Computed values

With r2SCAN+rVV10, we obtain for tetragonal HfGeTe (P4/nmm, no. 129) a wavelength at the reflectance minimum of 720 nm and a reflectance at the dip of 32 %.